Computed values

* monoclinic NbO6TaV (space group Cm): rSCAN net magnetic moment μ 0.33 μB/atom
* rhombohedral magnesium telluride (space group R-3m), 2D form, 2-layer: r2SCAN+D3(BJ) EA 2.98 eV
* hexagonal BrHSSr (space group P63mc), (11-20) slab, 9.3 Å thick: HSE06 EA 2.03 eV
* trigonal CoNi3Pt2 (space group P-3m1), (10-10) slab, 9.1 Å thick: HSE06 density of states within about 0.2 eV of the Fermi energy 0.258 states/eV per atom, spin polarisation near the Fermi level 6.83 %
* La6RhCo2 (space group P-31m): r2SCAN density of states within about 0.4 eV of the Fermi energy 0.885 states/eV per atom
* orthorhombic Fe4NiPt (space group Pmmm): PBEsol volume per atom 12.0 Å³/atom
* CsCl-type barium monoselenide: PBEsol calculated E_g 1.11 eV; vs expt.: BaSe (Fm-3m): band gap 3.7 eV
* monoclinic strontium calcium orthosilicate (space group P21/m): LAK calculated largest gap near E_F 5.365 eV, calculated E_gap (HOMO-LUMO) 5.365 eV
* Ti2Cr2C3 (space group R-3m), (10-11) surface, 7.6 Å film: r2SCAN density of states within about 0.2 eV of the Fermi energy 0.580 states/eV per atom, spin polarisation near the Fermi level 18.42 %, largest atomic spin magnetic moment 1.658 μ_B
* LiSc2NbO6 (space group R3), Mo substituting for Nb, 1 in 4: PBEsol calculated largest gap near E_F 2.821 eV, calculated E_gap (HOMO-LUMO) 0.107 eV
* monoclinic AgCo9Cu2 (space group C2/m), Au replacing Cu, 1/8 substitution: PET-OMat-S (machine-learned potential) ΔE_sub 0.18 eV
* Y2Cr3Al (space group R-3m): r2SCAN density of states within about 0.4 eV of the Fermi energy 1.255 states/eV per atom
* hexagonal AsHfPd (space group P-62m), (10-10) slab, 5.7 Å thick: r2SCAN average nearest-neighbor distance 2.606 Å, geometric slab thickness excluding atomic radii 4.174 Å, shortest interatomic distance 2.587 Å
* Föppl-structure dilithium peroxide, Fe replacing Li (site 1 of 2), 1/36 substitution: r2SCAN cell parameter a 3.104 Å, cell parameter along the c axis 7.688 Å, ⟨d⟩ from the doped site to its 6 NNs 2.031 Å, relative change in mean atomic volume 0.681 %
* trigonal AlO3Sn (space group P-31m), (10-10) slab, 8.6 Å thick: HSE06 valence band maximum below the vacuum level 7.95 eV
* hexagonal calcium zinc oxysulfide (space group P63mc), (11-20) slab, 7.5 Å thick: LDA (remark: doubtful: it includes the strain energy of another functional's geometry) surface energy σ 0.90 J m-2
* MgAg2SnSe4 (space group I-4), Hg substituting for Ag (site 2 of 2), 1 in 8: HSE06 calculated largest gap near E_F 0.914 eV, calculated E_gap (HOMO-LUMO) 0.000 eV
* rhombohedral barium bismuth oxide (space group R3), Se replacing Bi (site 2 of 2), 1/8 substitution: r2SCAN (remark: doubtful: two programs disagree under PBEsol) ΔE_sub 0.92 eV
* tetragonal CoIrLaP2 (space group I-4m2): HSE06 ΔH_f -0.98 eV atom⁻¹
* hexagonal Cu2Ta (space group P6/mmm), (11-20) slab, 6.3 Å thick: vdW-DF3-opt1 calculated E_g 0.00 eV
* ScSbSe2Te (space group Cm), sheet, 2 layers: PET-OMat-S+D3(BJ) (machine-learned potential) cleavage energy E_cl 0.40 J m-2
* La2PdCu3Sn4 (space group C222): vdW-DF3-opt1 density of states within about 0.4 eV of the Fermi energy 0.448 states/eV per atom
* tetragonal PtSc2Sn (space group P4/mmm): PBEsol (remark: without LO-TO splitting) maximum zone-center phonon frequency (no LO-TO splitting) 245 1/cm
* karrooite (magnesium dititanate), In replacing Mg, 1/6 substitution: r2SCAN+rVV10 net spin magnetisation per cell 1 μ_B, largest atomic spin magnetic moment 0.077 μ_B